Calculated properties

At the r²SCAN+rVV10 level, the PtSSe-on-GaS heterobilayer in the AbbA CbA stacking, PtSSe planes Se-Pt-S bottom to top (stacking notation starts at the bottom, capitals mark anions, common in-plane lattice imposed on the layers) (remark: not checked against measurements) shows a valence band maximum with respect to the top-side vacuum level, at 0.20 of the Γ→K distance of -6.648 eV, a layer 1 contribution to the VBM (layers counted from the bottom) of 8 %, a layer 2 contribution to the VBM (layers counted from the bottom) of 92 %, a conduction band minimum (CBM) relative to the top-side vacuum level, at 0.46 of the way from Γ to M of -4.860 eV, a wavefunction weight on layer 1 from the bottom at the conduction band edge E_c of 3 % and a wavefunction weight on layer 2 from the bottom at the conduction band edge E_c of 97 %.
According to RPBE ΔSCF on r²SCAN+rVV10 geometries, a Cl atom (bonded to Si) of intact adsorbed SiMe2Cl2 on clean NiSi(010) (Pnma setting, b the shortest axis) (adsorbed at an areal density of 0.89/nm²) (remark: not checked against measurements; the thin slab distorts; the surface is metastable, as it has a lower form; at best metastable, as a reacted form is lower) has a core-level Cl 2p3/2 binding-energy shift (relative to Cl bonded to Si in gaseous SiMe2Cl2, after adding the adsorbate-free surface's work function) of -0.82 eV.
According to HSE06 ΔSCF on r²SCAN+rVV10 geometries, a Ga atom (in C4H10Ga; bonded to 2 C, and to 2 O of the surface) of reacted GaEt3 (split into C4H10Ga (on O) and C2H5 (on Zn)) on hydroxylated wurtzite ZnO(0001), with 5.6 bridging OH per nm² (coverage 0.92 per nm²) (remark: its lab check passed, but had no case like this; the slab has an unscreened polarization field; the slab's own field lowers the top's lines by roughly 0.2 eV against the substrate's; its calibration, in a metal, may not carry over; other products may be lower) has a BE(Ga 2p3/2) relative to E_vac of the surface prior to adsorption (single-line experimental calibration) of 1119.77 eV.
According to r²SCAN-D4//ωB97X-D3(BJ), the gas-phase protolysis Ir(MeCp)(cod) + N2H4 → Ir(NH2NH)(cod) + MeCpH (MeCpH: 1-methylcyclopentadiene, cod: 1,5-cyclooctadiene) (remark: the same calculation in ωB97M-V missed its lab check on transition metals' reaction enthalpies) has a ΔH of reaction at 298 K of 125.9 kJ mol⁻¹.
At the HSE06 level, V_Ge near the SiO2/Si0.25Ge0.75(001) interface (Si0.25Ge0.75 strain-relaxed) (Si0.25Ge0.75 side of interface 2, d = 3.3 Å, NN = 3 Ge + 1 Si) (remark: one site in one model; a nearby site is lower; a lower state of another sort isn't counted; this method missed its lab check) shows a defect transition level (0/-1) above E_V of Si0.25Ge0.75 of 0.12 eV, a trap depth below the Si0.25Ge0.75 conduction band edge, 0/-1 transition of 0.71 eV, a thermodynamic transition level ε(0/-1) relative to the valence band maximum of amorphous SiO2 of 4.50 eV, a thermodynamic transition level (0/-1), energy below the conduction band minimum of amorphous SiO2 of 2.98 eV, a defect transition level (-1/-2) above E_V of Si0.25Ge0.75 of 0.64 eV and a trap depth below the Si0.25Ge0.75 conduction band edge, -1/-2 transition of 0.19 eV.
At the TASK level, interstitial-type O defect near the boundary of non-crystalline Al2O3 on non-crystalline InGa3Zn2O8 (1.9 Å into the amorphous InGa3Zn2O8 from interface 1, bonded to 2 Ga + 1 Zn at charge +1, bonded to 1 Ga + 1 In + 1 Zn at charge -2) (remark: one site in one model; the glass itself may hold the carrier; the defect moves or rebonds away from this site; the same calculation in HSE06 missed its lab check) shows a thermodynamic transition level ε(+1/0) relative to the valence band maximum of amorphous InGa3Zn2O8 of 0.57 eV.
According to RPBE on r²SCAN+rVV10 geometries, an MFM capacitor at V = 0 (film: Pca21 Hf0.5Zr0.5O2 (001), both electrodes: TiN (111) with Ti termination) (abrupt-interface monodomain model, ordered alloy 8 cation planes thick, TiN (rock salt) epitaxially strained to the film, P vs. cubic fluorite, added O coverage of 1/6 per outermost cation at the upper interface, P toward the lower interface) (remark: not checked against measurements; the film became distorted at an interface) has an out-of-plane electric field E_film (negative if opposed to the polarization P) of -2.5 MV/cm.
At the r²SCAN+rVV10 level, the band of the scissor of NH2 bonded to two Hf (2 modes per cell) at the reacting site before the step N-H* + MoO2Cl2 → N-MoO2Cl* + HCl on amine-functionalized monoclinic HfO2(001) (3.8 bridging NH2 per nm², 3.8 bridging OH per nm²) (1.1 nm² per periodic cell) (remark: not checked against measurements) shows an IR band intensity per simulation cell (electric field along the surface normal) of 44 km/mol.
At the r2SCAN level, the O interstitial at SiO2/4H-SiC interfaces on the two polar faces (0.4 Å into the amorphous SiO2 from interface 2, the C face, (000-1), of 4H-SiC against SiO2, bonded to 1 C + 1 Si at charge +1, bonded to 3 Si at charge -2) (remark: one site in one model; a metastable level in HSE06; the same calculation in HSE06 missed its lab check) shows a (-1/-2) charge transition level above the VBM of 4H-SiC of 2.38 eV.
At the TASK level, interstitial H near the Si(001)/Al2O3 interface (0.2 Å into the amorphous Al2O3 from interface 1, the upper (001) face of Si against Al2O3, bonded to 1 O at charge +1, bonded to 1 Si at charge -1) (remark: one site in one model; shallow levels aren't counted; includes a wider rearrangement of the stack; its depth differs with its charge) shows a preferred charge state for a Fermi level at the Si valence-band edge of 1 e and a stable defect charge at the n-type limit of the Si gap (E_F = E_CBM) of -1 e.
According to PBEsol ΔSCF on r²SCAN+rVV10 geometries, a surface Ru atom (bonded to H and 9 Ru, and to Ru of the adsorbate; 1.2 Å below the adsorbate-free surface's top heavy atom) beside intact adsorbed (benzene)(1,3-cyclohexadiene)ruthenium on Ru(0001)-(2×2) with 0.25 ML of O in hcp sites (adsorbed at an areal density of 0.99/nm²) (remark: its lab check passed, but had no case like this; partly dissociated, with a bond stretched by over 18%; at best metastable, as a reacted form is lower) has a Ru 3d5/2 core-level binding energy (CLBE, Fermi-level reference, aligned to one measured peak) of 279.56 eV and a Ru 3d5/2 core-level shift with respect to the substrate line of -0.44 eV.
At the ωB97X-D3(BJ) level, the reactant-side complex (gas-phase ligand exchange, TaH2Cl3 + AlH3 → TaH3Cl2 + AlH2Cl) (singlet spin state) shows an entropy difference ΔS vs. free reactants (298 K, 1 bar) of -148.1 J/(mol K), a d(Ta–Al) of the additional bond between the reactants of 2.80 Å, a Mayer bond order of the additional Ta–Al bond between the two reactants of 0.45, a d(H–Al) of the additional bond between the reactants of 1.72 Å, a Mayer bond order of the additional H–Al bond between the two reactants of 0.40 and a sum of Hirshfeld charges on the atoms of the first reactant of 0.02 e.